| crystal | symmetry | functional | formation energy per atom [eV per atom] |
|---|---|---|---|
| Ni4YB | P6/mmm | r²SCAN | -0.46 |